Calculations on an O atom (bonded to 1 In and 3 Zn; 3.23 Å from the defect) at an O vacancy (charge 0; the missing O was bonded to 2 In and 2 Zn; nearest metals In at 1.7 Å, Zn at 2.2 Å, In at 2.4 Å, Zn at 2.6 Å and Zn at 3.3 Å) in amorphous In-Zn oxide (In:Zn = 2:1) with r2SCAN (remark: not checked against measurements; a learned potential made the glass; with the core hole its sign may differ) yield an initial-state O 1s core-level shift (CLS) from the mean O binding energy in the defect-free film of 0.01 eV and a defect-induced initial-state shift in the O 1s binding energy of the same atom of -0.16 eV.
Calculations on an O atom (bonded to 4 In; 3.92 Å from the defect) at an O vacancy (charge 0; the missing O was bonded to 2 In and 1 Ga; nearest metals Ga at 1.2 Å, In at 1.8 Å, In at 2.6 Å, Ga at 3.3 Å and Zn at 3.6 Å) in amorphous InGaZnO4 of low density (5.53 g/cm³) with r2SCAN (remark: not checked against measurements; a learned potential made the glass; with the core hole its sign may differ) yield an initial-state O 1s core-level shift (CLS) from the mean O binding energy in the defect-free film of 0.09 eV and a defect-induced initial-state shift in the O 1s binding energy of the same atom of -0.14 eV.
Calculations on an O atom (bonded to 1 In and 2 Ga; 3.10 Å from the defect) at an O vacancy (charge 0; the missing O was bonded to 2 In and 2 Zn; nearest metals In at 1.3 Å, In at 1.8 Å, Zn at 2.3 Å, Zn at 2.7 Å and Ga at 3.5 Å) in a-In–Ga–Zn–O with cation ratio In:Ga:Zn = 2:1:1 with r2SCAN (remark: not checked against measurements; a learned potential made the glass; includes a lasting rearrangement of the glass; with the core hole its sign may differ) yield an initial-state O 1s core-level shift (CLS) from the mean O binding energy in the defect-free film of 0.41 eV and a defect-induced initial-state shift in the O 1s binding energy of the same atom of 0.05 eV.
Calculations on an O atom (bonded to 2 In and 1 Zn; 2.84 Å from the defect) at an O vacancy (charge +2; the missing O was bonded to 2 In and 2 Zn; nearest metals In at 2.0 Å, Zn at 2.3 Å, Zn at 2.3 Å, In at 3.0 Å and Zn at 3.4 Å) in a-In–Ga–Zn–O with cation ratio In:Ga:Zn = 3:1:1 with r2SCAN (remark: not checked against measurements; a learned potential made the glass; includes a lasting rearrangement of the glass; without the cell's charged background, about 0.2 eV higher per unit of positive charge; with the core hole its sign may differ) yield an initial-state O 1s core-level shift (CLS) from the mean O binding energy in the defect-free film of 0.01 eV and a defect-induced initial-state shift in the O 1s binding energy of the same atom of 0.35 eV.
With r2SCAN, we obtain for an O atom (neighbours Zn at 1.95 Å (which has 4 O), Zn at 2.07 Å (4 O), In at 2.18 Å (5 O), In at 2.22 Å (5 O)) in amorphous In-Ga-Zn oxide (In:Ga:Zn = 3:1:2) (defect-free, quenched sample 6) (remark: not checked against measurements; a learned potential made the glass) an initial-state O 1s core-level shift (CLS) from the mean O binding energy in the defect-free film of 0.35 eV.
With r2SCAN, we obtain for an O atom (bonded to 2 In and 1 Ga; 2.86 Å from the defect) at interstitial H (charge -1; as H on metal; nearest metals In at 1.7 Å, In at 2.0 Å, Ga at 3.2 Å, Ga at 3.5 Å and In at 3.5 Å) in indium gallium oxide (amorphous, 1 In per 1 Ga) (remark: not checked against measurements; a learned potential made the glass; usually not the lowest form at this charge; includes a lasting rearrangement of the glass; without the cell's charged background, about 0.2 eV higher per unit of positive charge; with the core hole its sign may differ) an initial-state O 1s core-level shift (CLS) from the mean O binding energy in the defect-free film of -0.13 eV and a defect-induced initial-state shift in the O 1s binding energy of the same atom of 0.11 eV.
Calculations on an O atom (bonded to 1 In and 3 Zn; 3.86 Å from the defect) at interstitial H (charge +1; as a hydroxyl; nearest metals Zn at 2.2 Å, Zn at 2.5 Å, In at 2.6 Å, In at 2.8 Å and In at 2.8 Å) in amorphous In-Ga-Zn oxide (In:Ga:Zn = 1:1:2) with r2SCAN (remark: not checked against measurements; a learned potential made the glass; without the cell's charged background, about 0.2 eV higher per unit of positive charge; with the core hole its sign may differ) yield an initial-state O 1s core-level shift (CLS) from the mean O binding energy in the defect-free film of -0.24 eV and a defect-induced initial-state shift in the O 1s binding energy of the same atom of 0.13 eV.
Calculations on an O atom (bonded to 2 In and 2 Zn; 3.09 Å from the defect) at an O vacancy holding one H (charge -1; as H on metal; the missing O was bonded to 1 In and 2 Zn; nearest metals Zn at 1.9 Å, Zn at 1.9 Å, In at 2.5 Å, Zn at 3.0 Å and Ga at 3.1 Å) in a-In–Ga–Zn–O with cation ratio In:Ga:Zn = 1:1:4 with r2SCAN (remark: not checked against measurements; a learned potential made the glass; metals trap two of the electrons, and in HSE06 such forms are almost never as stable as charge +1; includes a lasting rearrangement of the glass; without the cell's charged background, about 0.2 eV higher per unit of positive charge; with the core hole its sign may differ) yield an initial-state O 1s core-level shift (CLS) from the mean O binding energy in the defect-free film of 0.23 eV and a defect-induced initial-state shift in the O 1s binding energy of the same atom of -0.02 eV.